DFT results

formula & space group & method & density of states within about 0.2 eV of the Fermi level [states/eV per atom] & shear modulus (Hill average) [GPa] & Young's modulus (Hill average) [GPa] & Drude plasma energy (mean over directions) [eV] & resistivity times mean free path, ρλ (mean over directions) [10⁻¹⁶ Ω m²] & Poisson's ratio (Hill average) \\
\hline
orthorhombic HfMoSi (hafnium molybdenum silicide) & Fmmm & PBEsol & 0.717 & 112.2 & 281.5 & 3.672 & 13.68 & 0.255 \\